First-principles data

formula	space group	theory	remark	heat of formation [eV per atom]
HfTi2PdNi3Sb4	Pm	PBEsol	-	-0.52
As₂Sb₂Se₃Te₃	P2/m	PET-OMAD-S (machine-learned potential)	doubtful: it includes the strain energy of another functional's geometry	-0.11
GeNbY	I4/mmm	MS2	doubtful: it includes the strain energy of another functional's geometry	-0.71
TaNbPd6	P-6m2	HSE06	doubtful: it includes the strain energy of another functional's geometry	-0.55
GaNbPt₆	P4/mmm	HSE06	-	-0.74
AlCdNO	Pmc2₁	LAK	doubtful: it includes the strain energy of another functional's geometry	-1.53
CGaW₂	P6₃/mmc	SevenNet-0 (machine-learned potential)	-	-0.06
Cu6MoO8	Pm-3	PBEsol	-	-0.80